We ran r²SCAN on HSE06 geometries on Al-site Ta (Ta<sub>Al</sub>) in AlN (charge -1, spin 3/2, about Cs symmetry, nucleus: Al with 4 N at 1.85 to 1.91 Å, 5.25 Å from the atom with the most spin) (remark: sensitive to the k-mesh) and found that its net spin on the atom (in its Voronoi cell) is 0.015 electrons. We ran r²SCAN+rVV10 on the etch step (*O)2SiF2 + H2O(g) → (*O)SiF2(OH) + *OH (H2O breaking the Si-O back bond; once the site has reacted with 1 HF) on amorphous SiO2 with 1.4 free OH per nm² (at the Si that starts bonded to F at 1.58, F at 1.58, O at 1.59 and O at 1.61 Å, whose 1.61 Å bond breaks, 1.45 nm² cell) (remark: one patch of a glass that a learned potential made; one site of one small amorphous model; the surface is metastable, as it has a lower form) and found that its highest occupied level of the slab (before the step, relative to vacuum) is -8.19 eV, its lowest unoccupied level of the slab (before the step, relative to vacuum) is -2.19 eV and its change in the cell's outward dipole (at the transition state, from the surface before the step) is -0.34 e Å. When solute Ni atoms in cubic HfC in Fm-3m (element-rich limits at μ<sub>i</sub> = μ<sub>i</sub>(pure element) or where a vacancy formation energy reaches zero, other compounds neglected) is calculated with PBEsol on r²SCAN geometries (remark: not checked against measurements), the equilibrium activation energy of diffusion as an interstitial, from its most stable site (Hf-rich) is 4.07 eV and the equilibrium activation energy of diffusion as an interstitial, from its most stable site (C-rich) is 2.85 eV. When Al-site Cu (Cu<sub>Al</sub>) in AlAs (most favourable atomic arrangement for each defect charge) is calculated with HSE (remark: the spin is unsure; not checked against measurements), the transition level above the valence band top at a hydrostatic volume change of -1.5% (0/-1) is 0.488 eV, the transition level above the valence band top at a hydrostatic volume change of +1.5% (0/-1) is 0.484 eV, the transition level above the valence band top at -2% biaxial strain in the (001) plane in the most favourable orientation (0/-1) is 0.492 eV, the transition level above the valence band top at +2% biaxial strain in the (001) plane in the most favourable orientation (0/-1) is 0.308 eV, the transition level above the valence band top at -1% strain under uniaxial stress along [110] in the most favourable orientation (0/-1) is 0.404 eV and the transition level above the valence band top at +1% strain under uniaxial stress along [110] in the most favourable orientation (0/-1) is 0.473 eV. We ran r²SCAN+rVV10 on the etch step CH3F(g) → CH3 (on 1 P) + F (on 1 In) (CH3F breaking its C-F bond) on clean InP(110) slab (1.47 nm² surface cell) (remark: not checked against measurements) and found that its activation barrier (from the adsorbed state) is 0.64 eV, its transition-state energy (relative to the separated reactants) is 0.16 eV and its reverse barrier is 1.80 eV. When an O vacancy with added SH near the interface of amorphous SiO2 on amorphous InGaZnO4 (1.3 Å into the amorphous InGaZnO4 from interface 1) is calculated with r²SCAN (remark: one site in one model; the glass itself may hold the carrier; the passivant doesn't stay bonded at the defect; includes a wider rearrangement of the stack; an unsure charge correction; the same calculation in HSE06 missed its lab check), the transition level above valence band of amorphous InGaZnO4 (+5/+1) is 0.92 eV. We ran r²SCAN+rVV10 on the removal of one surface atom as ZrF(g) on F/ZrN(100) with 9.5 F atoms nm⁻² adsorbed on the originally clean surface (0.84 nm² surface cell) (remark: not checked against measurements; a rebuilt layer, which a real surface needn't reach; an upper bound; its electronic state is in doubt) and found that its removal energy (at the easiest site found, with any ligands taken from the surface) is 7.95 eV. When a surface Ta atom (bonded to 5 N, and to N of the adsorbate; 0.5 Å below the adsorbate-free surface's top heavy atom; one of 3 alike) beside intact adsorbed ZrCp(NMe2)3 on distorted form of the adsorbate-free c-TaN(100) surface (adsorbate coverage of 0.65 per nm²) is calculated with RPBE ΔSCF on r²SCAN+rVV10 geometries (remark: its lab check passed, but had no case like this; the thin slab distorts; the surface is metastable, as it has a lower form; the slab is probably too thin, so it may be 0.4 eV off), the core-level Ta 4f7/2 binding-energy shift (relative to the substrate's own line) is -0.13 eV. When a short-circuited Re(0001)/ZrO<sub>2</sub>(001)/Re(0001) capacitor with a polar Pca2_1 film (t = 8 cation layers, hcp Re strained to film, monodomain, abrupt interfaces, P = 0 for cubic fluorite) is calculated with LDA on r²SCAN+rVV10 geometries (remark: the same calculation in r2SCAN+rVV10 missed its lab check; the electrode is strained by up to 6.0%; includes any change in the interface's bonding), the change in the electron barrier on polarization switching (pointing away from the electrode minus toward it) is -0.81 eV. We ran r²SCAN on Cu on Si's site at the 30° Shockley partial in Si in Fd-3m (Burgers vector 1/6⟨112⟩, line along ⟨110⟩, glide plane (111), core structure: glide set, with its core atoms paired along the line, one defect per 15.4 Å of line) (remark: this method missed its lab check) and found that its binding energy to the dislocation (positive if they attract, Fermi level 0.14 eV above the valence band) is 1.22 eV and its binding energy to the dislocation (positive if they attract, Fermi level 0.73 eV above the valence band) is 1.32 eV. We ran r²SCAN+rVV10 on the etch step (*F)(*O)2(*OH)GaF2 → the surface without it + GaF3(g) (GaF3 leaving; once the site has reacted with 3 HF) on adsorbate-free β-Ga<sub>2</sub>O<sub>3</sub>(010) (1.37 nm² surface cell) (remark: the surface is metastable, as it has a lower form) and found that its highest occupied level of the slab (before the step, relative to vacuum) is -6.68 eV and its lowest unoccupied level of the slab (before the step, relative to vacuum) is -4.79 eV. When 2H-MoSe<sub>2</sub>:I (P63/mmc, 6.25% Se-site substitution, [I] = 2.0×10²¹ cm⁻³) (bulk layered compound, periodic impurities in the neutral charge state, lattice vectors from r2SCAN+rVV10 before doping, SOC off) is calculated with r²SCAN on r²SCAN+rVV10 geometries (remark: not checked against measurements), the Fermi level above the conduction band edge (undoped host with as many electrons in rigid bands) is 0.228 eV and the density of states at the Fermi level (undoped host with as many electrons in rigid bands) is 2e+22 per eV per cm³. When the aqueous oxidation of the Si-Si bond of Si(SiH3)(OH)2-SiH3 (a cluster model of silicon) by HO2⁻ (6 further explicit waters, etchant at 1 mol/L, multistep oxidation) is calculated with ωB97M-V/C-PCM//B3LYP-D4 (remark: this method missed its lab check), the Gibbs energy of the reactant complex relative to the separated reactants (25 °C) is -22.2 kJ/mol, the Gibbs energy of the first transition state relative to the separated reactants (Si-O forms, 25 °C) is 10.1 kJ/mol, the Gibbs energy of the intermediate relative to the separated reactants (adduct, 25 °C) is -6.6 kJ/mol, the Gibbs energy of the second transition state relative to the separated reactants (Si-O forms, Si-Si breaks, O-O breaks and H transfer, 25 °C) is 15.5 kJ/mol and the Gibbs energy of the product complex relative to the separated reactants (25 °C) is -565.6 kJ/mol. When an O atom (neighbours Zn at 1.91 Å (which has 3 O), Ga at 1.91 Å (3 O), Zn at 1.92 Å (4 O), Zn at 2.11 Å (4 O); 2.74 Å from the defect) at an O vacancy (charge 0; the missing O was bonded to 1 In, 1 Ga and 1 Zn; nearest metals In at 1.4 Å, Ga at 1.4 Å, Zn at 2.6 Å, Zn at 3.4 Å and Zn at 3.5 Å) in amorphous InGaZnO<sub>4</sub> with a low mass density of 5.24 g cm⁻³ (broadened by 1 eV, energy scale aligned to the experimental peak of ZnO) is calculated with r²SCAN with a full core hole (remark: such values missed their lab check; a learned potential made the glass), the onset of the O K-edge absorption (where the cross-section reaches 0.25 Mb) is 532.30 eV, the centroid of the O K-edge absorption (over 528 to 548 eV) is 538.80 eV, the peak energy of the O K-edge absorption (1st of 4 peaks) is 535.2 eV, the peak energy of the O K-edge absorption (2nd of 4 peaks) is 537.2 eV, the peak energy of the O K-edge absorption (3rd of 4 peaks) is 541.8 eV and the peak energy of the O K-edge absorption (4th of 4 peaks) is 545.2 eV. We ran HSE on B on C's site next to P on C's site in 4H-SiC in P63mc (4H polytype, charge +1, spin 1/2, on the quasi-cubic site of C and the quasi-cubic site of C, about C1 symmetry, nucleus: Si with 4 C at 1.88 to 1.90 Å, 4.76 Å from the atom with the most spin) (remark: the isotropic part lacks core polarization) and found that its principal ²⁹Si hyperfine value (smallest in size) is -2.66 MHz, its principal ²⁹Si hyperfine value (middle in size) is -3.14 MHz and its principal ²⁹Si hyperfine value (largest in size) is -12.2 MHz. We ran HSE on Hf-site Rh (Rh<sub>Hf</sub>) in monoclinic HfO<sub>2</sub> in P2<sub>1</sub>/c (charge -2, spin 1/2, about C1 symmetry, nucleus: O with 3 Hf at 2.08 to 2.14 Å, 2.54 Å from the atom with the most spin) (remark: the sign means little, as η is near 1) and found that its quadrupole coupling eQVzz/h of ¹⁷O is -0.75 MHz and its field-gradient asymmetry η is 0.90.